Task: estimate the BLYP result for Sr_Ti in δ′-Ti2N in I41/amd (sublattice concentration 1/20).
Answer: density of electronic states g(E) within roughly 0.4 eV on either side of the Fermi level 0.609 states/eV per atom

Q: What does MS-PBEl give for Cu substituting for Mg in BaMgF4 in Cmc21 (1 in 4) (remark: doubtful: it includes the strain energy of another functional's geometry)?
A: The substitution energy is 5.87 eV.